Simulation summary

DFT-r2SCAN run on Ti3Au2Ga (P4/mmm) (remark: metallic, and in good metals electrons carry most of the heat) finished: Wiedemann–Franz estimate of κe at T = 300 K = 26 W/mK, bulk modulus divided by modulus of rigidity = 2.17, longitudinal sound velocity = 4.72 km/s, shear-wave speed cs = 2.52 km/s, mean sound speed = 2.82 km/s, Debye temperature θD = 330 K, lower limit of lattice thermal conductivity = 0.84 W/mK
r²SCAN shifted to the HSE06 gap run on NaTlRuF6 (P312) finished: long-wavelength refractive index = 1.60, high-frequency dielectric constant = 2.57, 589 nm refractive index = 1.65, long-wavelength Δn = 0.016, double refraction for 589 nm light = 0.028, direct absorption onset at α = 1 μm⁻¹ = 2.42 eV
r²SCAN with spin–orbit coupling run on YHPo (P-6m2) finished: spin-orbit split-off energy = 2.02 eV, spin-splitting energy ΔE (VB) = 1 meV, linear-in-k valence-band spin-splitting parameter = 0.06 eV Å, energy separation of the spin-split conduction bands = 0.00 meV
r²SCAN+rVV10 run on C24H24CuN6O14S2 (P-1) finished: principal EFG component Vzz at the Cu site = 4.90 ×10²¹ V/m², asymmetry parameter η of the Cu EFG tensor = 0.88, magnitude of the Cu quadrupole coupling constant = 26.1 MHz, highest-frequency Cu NQR line = 14.6 MHz, principal EFG component Vzz at the S site = 17.0 ×10²¹ V/m², asymmetry parameter η of the S EFG tensor = 0.84
DFT-r2SCAN run on Pd6Cu5Al (Cmmm) finished: electronic DOS at the Fermi energy = 0.23 per eV per atom
r²SCAN+rVV10 run on Ca3Au2Sb2 (C2/m) finished: average interband ε₂ between 800 and 2500 nm = 8.8
DFT-r2SCAN run on Ni5Al6 (Immm) finished: electronic DOS at the Fermi energy = 0.41 per eV per atom
r²SCAN+U+rVV10 run on CsCrVI6 (P312) finished: principal EFG component Vzz at the I site = -32.7 ×10²¹ V/m², asymmetry parameter η of the I EFG tensor = 0.96, magnitude of the I quadrupole coupling constant = 544 MHz, highest-frequency I NQR line = 145 MHz
DFT-HSE06 run on Li3CeSc2Se6 (C2/m) finished: computed direct gap Eg^dir = 2.65 eV
DFT-r2SCAN run on CaY2Au (Cmcm) finished: computed band-gap energy (incl. SOC) = 0.00 eV
DFT-r2SCAN run on CuInZrS3 (P2_1/m) finished: electron effective mass along [010] = 0.53 mₑ, electron eff. mass (4° off the (100) normal) = 0.83 mₑ, electron mass 4° off the c-axis = 2.3 mₑ
DFT-r2SCAN run on Cr8Rh (I4/mmm) finished: volume scaling exponent of the magnetic moment = 1.51, hydrostatic bulk modulus = 121 GPa
r²SCAN+rVV10 run on CsLaMnS3 (Cmcm) finished: electron effective mass m* = 2.40 mₑ
DFT-r2SCAN run on Ca2ZnAl (Amm2) finished: real dielectric function ε1(633 nm) = -8.0, imaginary permittivity ε″ at 633 nm = 9.9
DFT-r2SCAN run on NaNbO3 (sodium niobate) (Pnma) finished: electron effective mass along [010] = 0.42 mₑ, electron mass parallel to the a-axis = 0.63 mₑ, electron m* (∥ c) = 0.65 mₑ
DFT-r2SCAN run on Ni3RhIr2 (Fddd) finished: intraband plasma frequency = 4.64 eV, root mean square (RMS) electron velocity on the Fermi surface = 2.97 ×10⁵ m/s, ρ0 × λ = 7.84 ×10⁻¹⁶ Ω m², ωp,min = 2.82 eV, largest principal plasma frequency = 5.80 eV, best-axis ρλ = 5.47 ×10⁻¹⁶ Ω m²